crystal; space group; system; theory; remark; result
CaPd2Ge2; I4/mmm; r2SCAN structure; r2SCAN + Boltzmann transport with a constant mean free path; "this method missed its lab check; the bands' parts of the mean Hall coefficient nearly cancel, so unequal scattering could change even its sign"; "ordinary R_H (B ∥ a, B → 0, 295 K) 0.446 ×10⁻¹⁰ m³/C; ordinary weak-field Hall coefficient at 295 K with the field along the c axis (negative for electron-like carriers) 0.887 ×10⁻¹⁰ m³/C; ordinary Hall coefficient R_0 in the weak-field limit at 295 K, averaged over directions (negative for electron-like carriers) 0.593 ×10⁻¹⁰ m³/C"
LuTe3; Cmcm; r2SCAN structure, axes a < c < b; PBEsol + Boltzmann transport with a constant mean free path; "the same calculation in r2SCAN missed its lab check; without dispersion, so weakly bound layers or chains may lie too far apart; so anisotropic that a polycrystal's value can lie far from the mean; numerically unsure, as it hardly conducts in one direction"; "ordinary R_H (B ∥ a, B → 0, 295 K) 1.63 ×10⁻¹⁰ m³/C; ordinary Hall effect (OHE) coefficient in a weak b-axis magnetic field at 295 K (negative for electrons) 0.382 ×10⁻¹⁰ m³/C; ordinary weak-field Hall coefficient at 295 K with the field along the c axis (negative for electron-like carriers) -10.4 ×10⁻¹⁰ m³/C; ordinary Hall coefficient R_0 in the weak-field limit at 295 K, averaged over directions (negative for electron-like carriers) -2.78 ×10⁻¹⁰ m³/C"
NiAs-type niobium(II) sulfide; P63/mmc; r2SCAN structure; LAK + Boltzmann transport with a constant mean free path; "the same calculation in r2SCAN missed its lab check; the lattice has imaginary phonons at 295 K in one or more functionals"; "ordinary R_H (B ∥ a, B → 0, 295 K) -1.91 ×10⁻¹⁰ m³/C; ordinary weak-field Hall coefficient at 295 K with the field along the c axis (negative for electron-like carriers) -0.229 ×10⁻¹⁰ m³/C; ordinary Hall coefficient R_0 in the weak-field limit at 295 K, averaged over directions (negative for electron-like carriers) -1.35 ×10⁻¹⁰ m³/C"
Nb5Se4; I4/m; r2SCAN structure; LAK + Boltzmann transport with a constant mean free path; the same calculation in r2SCAN missed its lab check; "ordinary R_H (B ∥ a, B → 0, 295 K) -1.74 ×10⁻¹⁰ m³/C; ordinary weak-field Hall coefficient at 295 K with the field along the c axis (negative for electron-like carriers) -7.27 ×10⁻¹⁰ m³/C; ordinary Hall coefficient R_0 in the weak-field limit at 295 K, averaged over directions (negative for electron-like carriers) -3.58 ×10⁻¹⁰ m³/C"
niobium triselenide; P21/m; r2SCAN structure, axes b < a < c; HSE06 + Boltzmann transport with a constant relaxation time; "the same calculation in r2SCAN missed its lab check on Hall coefficients for a constant mean free path; without dispersion, so weakly bound layers or chains may lie too far apart; so anisotropic that a polycrystal's value can lie far from the mean; numerically unsure, as it hardly conducts in one direction"; ordinary Hall coefficient R_0 in the weak-field limit at 295 K, averaged over directions (negative for electron-like carriers) -33.8 ×10⁻¹⁰ m³/C
SnCu2Li; P63/mmc; r2SCAN structure; r2SCAN + spin-orbit coupling + Boltzmann transport with a constant mean free path; the same calculation in r2SCAN missed its lab check; "ordinary R_H (B ∥ a, B → 0, 295 K) 2.11 ×10⁻¹⁰ m³/C; ordinary weak-field Hall coefficient at 295 K with the field along the c axis (negative for electron-like carriers) 3.23 ×10⁻¹⁰ m³/C; ordinary Hall coefficient R_0 in the weak-field limit at 295 K, averaged over directions (negative for electron-like carriers) 2.48 ×10⁻¹⁰ m³/C"
LiCaGe2; Pnma; r2SCAN structure, axes b < a < c; r2SCAN + spin-orbit coupling + Boltzmann transport with a constant mean free path; "the same calculation in r2SCAN missed its lab check; so anisotropic that a polycrystal's value can lie far from the mean"; "ordinary R_H (B ∥ a, B → 0, 295 K) 4.63 ×10⁻¹⁰ m³/C; ordinary Hall effect (OHE) coefficient in a weak b-axis magnetic field at 295 K (negative for electrons) 10.6 ×10⁻¹⁰ m³/C; ordinary weak-field Hall coefficient at 295 K with the field along the c axis (negative for electron-like carriers) 6.84 ×10⁻¹⁰ m³/C; ordinary Hall coefficient R_0 in the weak-field limit at 295 K, averaged over directions (negative for electron-like carriers) 7.36 ×10⁻¹⁰ m³/C"
yttrium hexaboride; Pm-3m; r2SCAN structure; PBEsol + Boltzmann transport with a constant mean free path; the same calculation in r2SCAN missed its lab check; ordinary R_H at 295 K (low-field limit, negative if electron-like) -2.00 ×10⁻¹⁰ m³/C